Formula  Space group  System  Method  Result
InGa$_{3}$N$_{4}$  Cm  biaxially strained by +3% in the (100) plane  PBE  volume 14 Å³ per atom
GaAlO3  R-3  +1.6% biaxial strain in the (0001) plane  PBE  lowest optical phonon at the zone centre (negative if imaginary) 162.7 cm⁻¹
K$_{2}$N$_{2}$O$_{3}$S$_{3}$  Pm  -  HSE06@PBE  calculated smallest direct gap 2.204 eV
Si$_{3}$Ge$_{2}$Sn  P3m1  -  r²SCAN  volume 23 Å³ per atom